Computed values

According to r2SCAN, Ta at infinite dilution in hcp Ru (space group P6₃/mmc, No. 194) (remark: it replaces Ru) has a ΔH_sol (elemental solute reference) of -0.73 eV, an enthalpy of solution at saturation of 0.34 eV, a solute misfit volume of 4.2 Å³ per solute atom and a strongest solute–vacancy binding energy among neighboring sites of 0.18 eV.